{"formula": "Hf2Zr2N3", "sg": "C2/m", "xc": "r2SCAN", "average Bader volume per Hf atom [Å³]": 15.8, "average Bader volume per Zr atom [Å³]": 13.3, "average Bader volume per N atom [Å³]": 12.2}
{"formula": "RbPbGaF6", "sg": "P312", "xc": "r2SCAN", "heat of formation [eV/atom]": -2.8}
{"formula": "Pd3Ba4Ge", "sg": "Pmm2, #25", "xc": "r2SCAN", "G [GPa]": 9.8, "Young's modulus (Y) [GPa]": 26.4, "negative ratio of transverse to axial strain": 0.35, "density [g cm⁻³]": 6.15, "K [GPa]": 28.4, "universal anisotropy index A^U": 0.91}
{"formula": "LiTi3NbP6O24", "sg": "R3, #146", "xc": "r2SCAN", "O 2p electron count per atom (filled states)": 5.0, "normalized first moment of the occupied O 2p projected density of states about the VBM [eV]": -2.92}